DFT results

* wurtzite AlN with Sr on 4.17% of the cation sites and Ti on 4.17% of the cation sites, stress-free, one quasi-random Al44Sr2Ti2N48 cell: DFT (LDA) (remark: the same calculation in r2SCAN+rVV10 missed its lab check) optical permittivity perpendicular to c 4.81, optical permittivity along c 5.04
* the gas-phase reaction [Ag(NEt2)]2 → 2 Ag(NEt2): a collision-limit estimate on CCSD(T)//PBE0-D3(BJ) (remark: not checked against measurements) log10 of an upper bound on the high-pressure rate constant in s⁻¹ (200 °C) -2.8, log10 of an upper bound on the high-pressure rate constant in s⁻¹ (300 °C) 1.3, log10 of an upper bound on the high-pressure rate constant in s⁻¹ (400 °C) 4.1
* an extra Li atom in amorphous W2N, relaxed from the largest voids, mean over sites: PBEsol on r2SCAN geometries (remark: not checked against measurements; a learned potential made the glass; the glass settled further at some sites) solution energy (against bulk Li) -0.95 eV
* a free-standing (001) film of 8 cation layers cut from tetragonal (P42/nmc) ZrO2, indexed on a 3.6 × 3.6 × 5.2 Å cell, bare: r2SCAN+rVV10 (remark: not checked against measurements) spacing between cation layers 1 and 2 (counted from the surface, mean of both faces) 2.645 Å, spacing between cation layers 2 and 3 (counted from the surface, mean of both faces) 2.622 Å, spacing between cation layers 3 and 4 (counted from the surface, mean of both faces) 2.610 Å, spacing between cation layers 4 and 5 (counted from the surface, mean of both faces) 2.607 Å
* the gas-phase ligand exchange MoH2Cp2 + Al(CH3)3 → MoH2(CH3)Cp + Al(CH3)2Cp: ωB97X-D3(BJ) Mo-C distance (reacting bond in the first reactant) 2.22 Å, Mo-C Mayer bond order (reacting bond in the first reactant) 2.41, Hirshfeld charge on the Mo in the first reactant 0.35 e, Al-C distance (reacting bond in the second reactant) 1.96 Å, Al-C Mayer bond order (reacting bond in the second reactant) 1.05, Hirshfeld charge on the Al in the second reactant 0.59 e
* reaction N2H4* → 2 NH2* on Ir(111) precovered with 1.2 (MeCp) per nm², periodic surface cell of 1.61 square nanometres: harmonic transition-state theory on rev-vdW-DF2 (remark: this method missed its lab check on clean surfaces' barriers) log10 of the forward rate constant in s⁻¹ (200 °C) 9.7, log10 of the forward rate constant in s⁻¹ (300 °C) 10.1, log10 of the forward rate constant in s⁻¹ (400 °C) 10.4, log10 of the backward rate constant in s⁻¹ (300 °C, per site at unit coverages) 1.3
* A-La2O3, substitutional hafnium impurity at the lanthanum site (HfLa), global-minimum configuration found for each charge state: hybrid DFT (HSE06) (remark: not checked against measurements) change in formation energy at a hydrostatic volume change of -1.5% (charge -1, Fermi level at the valence band top) -16 meV, change in formation energy at a hydrostatic volume change of +1.5% (charge -1, Fermi level at the valence band top) -6 meV, change in formation energy at -2% biaxial strain in the (001) plane (charge -1, Fermi level at the valence band top) -86 meV, change in formation energy at +2% biaxial strain in the (001) plane (charge -1, Fermi level at the valence band top) -131 meV, change in formation energy at -1% strain under uniaxial stress along [100] in the most favourable orientation (charge -1, Fermi level at the valence band top) -66 meV, change in formation energy at +1% strain under uniaxial stress along [100] in the most favourable orientation (charge -1, Fermi level at the valence band top) -80 meV
* an isolated pair of neutral Mo and Os atoms, lowest electronic state found, head-on collision, by centre-of-mass energy: scalar-relativistic MP2 (remark: not checked against measurements; lacks spin-orbit coupling, which matters here; far from CCSD(T), as second order isn't enough) distance of closest approach (at 10 eV) 1.487 Å, distance of closest approach (at 30 eV) 1.356 Å
* Rh(110) slab with a single N-for-Rh substitution at 4.0 Å depth, N moves off-site on relaxation: rev-vdW-DF2 (remark: this method missed its lab check on pure metals) substitution energy (N taken from gaseous NH3 minus 3/2 H2, Rh returned to solid Rh) 3.43 eV, segregation energy (from the like site 5.2 Å deep, negative if this site is favored) 0.04 eV
* isolated neutral Cr–Ge diatomic system, lowest-energy state found, zero impact parameter, as a function of c.m. collision energy: scalar-relativistic ωB97M-V (remark: not checked against measurements) distance of closest approach (at 1000 eV) 0.535 Å, distance of closest approach (at 3000 eV) 0.3778 Å
* B-Nb2O5 (C2/c), interstitial H: hybrid DFT (HSE06) distance from the H atom to its nearest neighbour, O (charge +1) 0.97 Å, distance from the H atom to its nearest neighbour, O (charge 0) 0.97 Å
* amorphous Ga-Zn oxide (Ga:Zn = 1:1), O atom (neighbours Ga at 1.84 Å (which has 4 O), Ga at 1.87 Å (3 O), Zn at 2.03 Å (4 O); 3.14 Å from the defect) at an O vacancy holding one H (charge 0; as H on metal; the missing O was bonded to 2 Ga and 1 Zn; nearest metals Ga at 1.9 Å, Ga at 1.9 Å, Zn at 2.0 Å, Ga at 3.6 Å and Ga at 3.6 Å): DFT (r2SCAN) (remark: not checked against measurements; a learned potential made the glass; it may ionize in a larger cell; this form is never the stable one in HSE06) isotropic ¹⁷O hyperfine coupling -99.0 MHz, principal ¹⁷O hyperfine value (smallest in size) -86.0 MHz, principal ¹⁷O hyperfine value (middle in size) -87.0 MHz, principal ¹⁷O hyperfine value (largest in size) -124 MHz
* ZrN (Fm-3m), Si dissolved, Δμ_i ≤ 0 and vacancy E_f ≥ 0 as the only bounds on the rich limits, no limits from other compounds: optB86b-vdW on r2SCAN geometries (remark: the same calculation in r2SCAN missed its lab check) equilibrium activation energy of diffusion by Zr vacancies, from its most stable site (Zr-rich) 8.58 eV, equilibrium activation energy of diffusion by N vacancies, from its most stable site (Zr-rich) 3.22 eV, equilibrium activation energy of diffusion by Zr vacancies, from its most stable site (N-rich) 3.63 eV, equilibrium activation energy of diffusion by N vacancies, from its most stable site (N-rich) 9.54 eV
* CH3C adsorbed on Al/Ni-terminated NiAl(110), periodic surface cell of 0.94 square nanometres: r2SCAN+rVV10//rev-vdW-DF2 (remark: not checked against measurements) mean formation energy per adsorbate (1.1 per nm², against CH4(g) and H2(g)) 2.25 eV, mean formation energy per adsorbate (2.1 per nm², against CH4(g) and H2(g)) 2.28 eV, mean formation energy per adsorbate (3.2 per nm², against CH4(g) and H2(g)) 2.31 eV, mean formation energy per adsorbate (4.3 per nm², against CH4(g) and H2(g)) 2.35 eV, mean formation energy per adsorbate (5.3 per nm², against CH4(g) and H2(g)) 2.33 eV, mean formation energy per adsorbate (6.4 per nm², against CH4(g) and H2(g)) 2.34 eV
* alpha-quartz SiO2, interstitial copper atom complexed with a substitutional aluminum impurity at the silicon site (Cu_i–Al_Si), charge state +1, total spin 1/2, approximate point group C1: hybrid DFT (HSE06) net spin on all the Al atoms 0.00 electrons, net spin on all the Cu atoms 0.77 electrons, net spin on all the O atoms 0.23 electrons, net spin on all the Si atoms 0.01 electrons
* 7 atomic layers of N-terminated rocksalt TiN(111) between CsCl-type RhAl(110) leads, lowest layer named first, shared in-plane supercell holding 6:10:6 surface cells, peak strain 1.7%, angle between close-packed rows across the lower interface 19°, across the upper 19°: DFT (r2SCAN) (remark: an idealized interface) net Bader charge per area of the lower RhAl 8.1 e/nm², net Bader charge per area of the TiN -16.2 e/nm², net Bader charge per area of the upper RhAl 8.1 e/nm²